With transition-state theory on r2SCAN+rVV10, we obtain for bis(cyclopentadienyl)dimethylhafnium adsorbed on a full inhibitor layer of aniline (bound by aniline → C6H6N* + ½ H2; 5.4 per nm²), less one molecule per cell, on clean Cu(111) (A = 1.48 nm² per cell) (remark: not checked against measurements; with estimated vibrations) a log10 of the rate constant of molecular desorption in s⁻¹ (150 °C) of 12.5.
Calculations on the reaction [C6H7N]* + HfCl4 → [C6H7N]·HfCl4 at a full inhibitor layer of aniline (bound by aniline → aniline*; 3.3 per nm²), less one molecule per cell, on non-crystalline HfO₂ with an areal fluorine density of 6.7 atoms nm⁻² (A = 1.19 nm² per cell) with r2SCAN+rVV10 (remark: one patch of a glass that a learned potential made; the slab has a lower form) yield a reacting Hf-N distance at the transition state (shorter of two) of 2.92 Å and a reacting Hf-N distance at the transition state (longer of two) of 3.29 Å.
With optB88-vdW//r2SCAN+rVV10, we obtain for the reaction HfCp(NMe2)3 → C11H22HfN3* + H* (by C-H scission; HfCp(NMe2)3 = (cyclopentadienyl)tris(dimethylamido)hafnium) at a full inhibitor layer of 1-octanethiol (bound by OctSH → C8H17S* + ½ H2; 5.7 per nm²), less one molecule per cell, on clean Ru(0001) (A = 1.57 nm² per cell) (remark: not checked against measurements; from a constrained structure, not a true saddle; the inhibitors move aside, over an unknown barrier; the reference layer relaxed to a lower form) a transition-state energy (relative to the separated reactants) of 3.39 eV, an activation barrier (from the adsorbed state) of 4.20 eV and a shift of the transition-state energy by the inhibitor (inhibited less uninhibited surface, each at its best site) of 5.57 eV.
With transition-state theory on optB88-vdW//r2SCAN+rVV10, we obtain for the reaction Mo(C6H6)(C6H6·H)* + H2 → MoH(C6H6)(C6H6·H)* + H* (with that H on an atom that held the fragment) on β-Si3N4(0001) with 6.0 OH and 6.0 NH per nm², carrying the product of O-H* + Mo(C6H6)2 → O-Mo(C6H6)(C6H6·H)* (1.50 nm² cell, gas at 10 Pa) (remark: not checked against measurements; a higher saddle may lie on the way; a lower path may exist; the slab has a lower form; with estimated vibrations) a log10 of the rate constant of the reaction from the adsorbed state in s⁻¹ (250 °C) of 1.8.
Calculations on MoO2Cl2 adsorbed on a full inhibitor layer of butyltrihydroxysilane (bound by Si(nBu)(OH)3 → SiC4H11O3* + ½ H2; 5.2 per nm²) on bare Mo(110) (1.54 nm² cell) with r2SCAN+rVV10 (remark: the adsorbed precursor is ionized, so this holds only at about one per cell; the reference layer relaxed to a lower form) yield a shortest distance from the molecule's Mo to an inhibitor's H of 3.10 Å, a height of the precursor's Mo above the undisturbed layer's top heavy atom of 1.6 Å and a net Bader charge of the adsorbed molecule of -0.41 e.
Calculations on tricarbonyl(cycloheptatriene)molybdenum adsorbed on a full inhibitor layer of pyridine (bound by pyridine → C5H4N* + ½ H2; 4.5 per nm²) on clean TiN(100) (supercell area 1.78 nm², p_gas = 10 Pa) with transition-state theory on r2SCAN+rVV10 (remark: not checked against measurements; its electronic state is in doubt; with estimated vibrations) yield a log10 of the equilibrium fractional coverage by the intact molecule, ignoring reactions (250 °C) of -9.0.
With transition-state theory on ωB97M-V//r2SCAN+rVV10, we obtain for the reaction O-H* + HfCp(NMe2)3 → O-Hf(NMe2)3* + CpH (HfCp(NMe2)3 = (cyclopentadienyl)tris(dimethylamido)hafnium) on OH- and H-passivated Si(100)-(2×1) with one of each on every dimer and the OH groups lined up on a single side of the row (supercell area 1.18 nm², p_gas = 10 Pa) (remark: r2SCAN+rVV10 missed its lab check on sticking probabilities; a higher saddle may lie on the way; a lower path may exist; with estimated vibrations) a log10 of the net rate per site in s⁻¹, ignoring competing reactions (150 °C) of -5.1, a log10 of the net rate per site in s⁻¹, ignoring competing reactions (250 °C) of -4.7, a log10 of the net rate per site in s⁻¹, ignoring competing reactions (350 °C) of -4.5 and a log10 of the net rate per site in s⁻¹, ignoring competing reactions (450 °C) of -4.2.
With HSE06-D3(BJ)//r2SCAN+rVV10, we obtain for the reaction RuCpEt(CO)2 → Ru(C5H5)Et(CO)* + CO (RuCpEt(CO)2 = dicarbonyl(cyclopentadienyl)(ethyl)ruthenium) at a full inhibitor layer of acetic acid (bound by AcOH + OH* → C2H3O2* + H2O; 3.4 per nm²), less one molecule per cell, on amorphous SiO2 with 4.1 OH per nm² (1.45 nm² cell) (remark: not checked against measurements; an unconfirmed saddle; one patch of a glass that a learned potential made; the slab has a lower form) a transition-state energy (relative to the separated reactants) of 1.60 eV, an activation barrier (from the adsorbed state) of 2.34 eV and a shift of the transition-state energy by the inhibitor (inhibited less uninhibited surface, each at its best site) of 0.30 eV.
Calculations on the reaction MoOCl4 → MoOCl3* + Cl* on (2×1) oxygen-covered W(110) surface (½ ML in threefold sites) (A = 1.13 nm² per cell) with optB88-vdW//r2SCAN+rVV10 (remark: not checked against measurements; a structure isn't fully relaxed) yield a reaction energy (from the separated reactants to the adsorbed products) of -3.31 eV.
Calculations on H2 adsorbed on hydroxylated monoclinic ZrO2(-111), with 4.5 bridging OH per nm², carrying the product of O-H* + Mo(NtBu)2(NMe2)2 → O-Mo(NtBu)2(NMe2)* + HNMe2 (A = 1.33 nm² per cell) with transition-state theory on optB88-vdW//r2SCAN+rVV10 (remark: not checked against measurements) yield a Arrhenius activation energy of molecular desorption (250 °C) of 0.02 eV, a log10 of the rate constant of molecular desorption in s⁻¹ (150 °C) of 12.7, a log10 of the rate constant of molecular desorption in s⁻¹ (250 °C) of 12.7, a log10 of the rate constant of molecular desorption in s⁻¹ (350 °C) of 12.8 and a log10 of the rate constant of molecular desorption in s⁻¹ (450 °C) of 12.8.
Calculations on the reaction Ru(acac)2(CO)2 → Ru(acac)2(CO)* + CO (Ru(acac)2(CO)2 = bis(acetylacetonato)dicarbonylruthenium) on amorphous TiO₂ surface with an OH density of 4.1 nm⁻² (supercell area 1.46 nm², p_gas = 10 Pa) with transition-state theory on rev-vdW-DF2//r2SCAN+rVV10 (remark: this method missed its lab check on sticking probabilities; a lower, reacted state exists; one patch of a glass that a learned potential made; with estimated vibrations) yield a Arrhenius activation energy of the reaction from the adsorbed state (250 °C) of 1.69 eV, a log10 of the rate constant of the reaction from the adsorbed state in s⁻¹ (250 °C) of -3.0, a log10 of the reverse rate constant in s⁻¹ (250 °C) of 5.5 and a log10 of the reaction probability per collision (250 °C) of -14.3.
Calculations on the reaction O-H* + MoCp2H2 → O-MoH2(C5H5)* + CpH (MoCp2H2 = bis(cyclopentadienyl)dihydridomolybdenum) on amorphous Ta₂O₅ surface with an OH density of 4.7 nm⁻² (A = 1.27 nm² per cell) with rev-vdW-DF2//r2SCAN+rVV10 (remark: not checked against measurements; one patch of a glass that a learned potential made; the slab has a lower form) yield a reaction energy (from the separated reactants to the adsorbed products) of -0.28 eV, a reaction energy (from the separated reactants to the separated products) of 1.01 eV, a reaction energy (from the separated reactants to the separated products, with the surface annealed) of 0.90 eV and a desorption energy of the gaseous product of 1.29 eV.
Calculations on the reaction O-H* + Ru(EtCp)2 → O-Ru(EtCp)* + EtCpH (Ru(EtCp)2 = bis(ethylcyclopentadienyl)ruthenium) at a full inhibitor layer of pyridine (bound by pyridine → pyridine*; 1.9 per nm²) on disordered RuO₂ adlayer on Ru(0001) with surface OH coverage of 3.8 per nm² (model of native RuOx on Ru) (supercell area 1.57 nm², p_gas = 10 Pa) with transition-state theory on rev-vdW-DF2//r2SCAN+rVV10 (remark: not checked against measurements; an unconfirmed saddle; its electronic state is in doubt; one patch of a glass that a learned potential made; the reference layer relaxed to a lower form; with estimated vibrations) yield a log10 of the rate constant of the reaction from the adsorbed state in s⁻¹ (250 °C) of -4.0.
With transition-state theory on ωB97M-V//r2SCAN+rVV10, we obtain for the reaction Hf(NEtMe)4 → Hf(NEtMe)3* + NEtMe* (Hf(NEtMe)4 = tetrakis(ethylmethylamido)hafnium) on amorphous Al2O3 with 7.2 F per nm² (2.22 nm² cell, gas at 10 Pa) (remark: r2SCAN+rVV10 missed its lab check on sticking probabilities; one patch of a glass that a learned potential made; the slab has a lower form) a log10 of the reverse rate constant in s⁻¹ (250 °C) of -6.2 and a log10 of the reaction probability per collision (250 °C) of 0.0.
With transition-state theory on rev-vdW-DF2//r2SCAN+rVV10, we obtain for the reaction MoF6 → MoF5* + F* on (0001)-oriented wurtzite ZnO with a hydroxyl-terminated surface carrying 5.6 bridged OH groups/nm² (supercell area 1.08 nm², p_gas = 10 Pa) (remark: this method missed its lab check on sticking probabilities; includes a rearrangement of the surface; other bonds change too; the polar slab has an unscreened field) a Arrhenius activation energy of the reaction from the adsorbed state (250 °C) of 0.19 eV, a log10 of the rate constant of the reaction from the adsorbed state in s⁻¹ (250 °C) of 11.2 and a log10 of the forward rate per site in s⁻¹, ignoring the reverse reaction (250 °C) of 4.2.